Au substituting for Co (10-fold site) in NiCo2Ge2 [Pmma] (1 in 12) was studied in r2SCAN (remark: doubtful: it includes the strain energy of another functional's geometry), where its substitution energy equals 1.21 eV.
Within r2SCAN, the point defect Sr_Y in YB4 (yttrium tetraboride) [P4/mbm] (1 in every 8 substituted) is found to have a substitution energy of 1.51 eV.
Within rVV10, a vanadium substitutional on platinum (next to 5 S and 1 Se) in ordered PtS0.75Se0.75Te0.5 [P1] (1 in every 8 substituted) is found to have a substitution energy of -0.86 eV.
The point defect Cs_Rb in RbAgC2 [P4/mmm] (1 in every 8 substituted) was studied in PBEsol+D3(BJ) (remark: doubtful: it includes the strain energy of another functional's geometry), where its substitution energy equals 0.04 eV.